Q: What does DLPNO-CCSD(T)/CBS//B3LYP-D4 plus ωB97M-V/SMD solvation give for the aqueous reaction HCl + Hf(OH)3(NHHfF3) → HfF3Cl + Hf(OH)3(NH2) (undissociated molecules at 1 mol/L in pure water, no explicit solvent) (remark: checked against only a few measurements)?
A: The Gibbs free energy change for the reaction at 25 °C is -68.2 kJ mol⁻¹.